[r2SCAN meta-GGA] ZrCoGa5 [P4/mmm]: interband ε2 at 0.5 eV = 34, interband ε2 at 0.75 eV = 22, interband ε2 at 1 eV = 22, interband ε2 at 1.25 eV = 26, interband ε2 at 1.5 eV = 21, interband ε2 at 2 eV = 18
[r2SCAN+rVV10] ordered Sr0.5Ca0.5AgBi [P-3m1]: interband ε2 at 3 eV = 14, interband ε2 at 5 eV = 5.8